Calculated properties

When a C vacancy with added 4 H near the interface of nitrided SiO2 on the polar faces of 4H-SiC (interface 1, nitrided SiO$_{2}$ against the Si face ((0001)) of 4H-SiC, 3.8 Å into the 4H-SiC) is calculated with HSE06 (remark: one site in one model), the total spin moment in charge state 0 is 0.00 Bohr magnetons.